First-principles data

* CoAgAl (P3m1), (11-20) surface, 7.0 Å film: PBE mean distance to the nearest neighbour 2.478 Å, distance between the film's outermost nuclei 5.846 Å, shortest distance between two atoms 2.280 Å
* AlInPAs(11$\bar{2}$0) surface (R3m), 4.1 Å slab: HSE06@PBE theoretical smallest direct gap 2.721 eV
* scheelite-type VLuO$_4$(001) surface (I4$_1$/a), 5.5 Å slab: PBE ionization energy 7.40 eV
* CsNaPdI2Br4 (I-4m2): PBEsol volume 32.5 Å³/atom
* Al$_8$CuPtW$_2$ (P4/mmm), neutral point defect $\mathrm{Vac_{W}}$ (next to 8 Al and 2 Pt), 24-atom supercell, elemental reference states: SCAN (remark: doubtful: it includes the strain energy of another functional's geometry) formation energy 2.42 eV
* ScYLa$_2$O$_6$ (Amm2), neutral point defect $\mathrm{Sc_{i}}$, 30 atoms per supercell: PBE largest spin moment on one atom 0.504 μB
* In2Ga3AlAsP5 (Cm): rSCAN hole mass (harmonic mean over directions) 0.274 m_e
* W$_6$C$_5$ (C2/m): MACE-MPA-0 (machine-learned potential) lowest optical phonon at the zone centre (negative if imaginary) 66.10 cm⁻¹
* SnZr$_3$Si$_4$S$_2$O$_{14}$ (Pm): SCAN (remark: doubtful: it includes the strain energy of another functional's geometry) formation energy -2.82 eV/atom
* ordered Si$_{0.5}$Ge$_{0.5}$(100) surface (Iba2), hydrogen-terminated film, 13.5 Å thick: PET-OMat-S (machine-learned potential) surface energy relative to the bulk and H2 molecules 0.127 J/m²
* B1 SrS, point defect $\mathrm{N_{S}}$, 1 out of 16: HSE06 (remark: doubtful) theoretical widest gap near the Fermi level 2.065 eV; vs experiment: undoped SrS (face-centred cubic, Fm-3m): band gap 4.3 eV
* ZnBe$_2$F$_6$ (C222): SevenNet-l3i5+D3(BJ) (machine-learned potential) formation energy -2.90 eV/atom
* Ge$_5$C$_3$ (P$\bar{4}$3m): PET-OMAD-S (machine-learned potential) longitudinal speed of sound in a polycrystal 6.553 km/s, transverse speed of sound in a polycrystal 3.881 km/s, elastic Debye temperature 527.0 K
* IrRu(11$\bar{2}$0) surface (P$\bar{6}$m2), 5.4 Å slab: PBEsol work function 4.81 eV
* HfCdO$_3$ (R32): PBE theoretical widest gap near the Fermi level 2.277 eV, theoretical gap between filled and empty levels 2.277 eV
* Mo$_3$NbCN$_3$ (P3m1), point defect $\mathrm{S_{N}}$ (site 2 of 3), 1 out of 12: PBEsol lattice constant a 2.905 Å, lattice constant c 11.46 Å, mean distance from the doped site to its 6 nearest neighbours 2.327 Å, change in volume per atom 2.854 %